{"compound": "TiWO5", "space_group": "Pmm2", "system": "Nb substituting for W, 25% Nb", "method": "DFT-r2SCAN", "unit cell dimension a [Å]": 3.808, "b-axis lattice constant [Å]": 12.59, "c [Å]": 3.846, "mean dopant–neighbour distance over the 6 closest atoms [Å]": 1.975, "lattice volume change on a per-atom basis [%]": 0.478}
{"compound": "BaPt4Al4", "space_group": "I4/m", "method": "optB86b-vdW", "computed bandgap [eV]": 0.00}